Calculations on PbHgSSe [P3m1] with PBEsol+SOC yield a computed band gap of 0.4 eV.